{"compound": "cubic Si (silicon)", "space_group": "Fd-3m, No. 227", "system": "under equibiaxial tensile strain in the (110) plane, relaxed along the normal", "method": "HSE06 on r2SCAN geometries", "remark": "on a coarse k-mesh that may miss the band edges", "Eg at σ_max(r2SCAN) [eV]": 0.23}